trigonal Fe3CoSi4 (P31) / r²SCAN / largest local moment 1.30 Bohr magnetons / saturation magnetization 0.42 T / absolute value of the spin polarization at E_F 46 % / energetic preference for ferromagnetism over the lowest-lying alternative ordering 27 meV per magnetic atom
MnAlAsO6 (P312) / r²SCAN+U / largest local moment 2.52 Bohr magnetons / saturation magnetization 0.00 T / energetic preference for ferromagnetism over the lowest-lying alternative ordering -8 meV per magnetic atom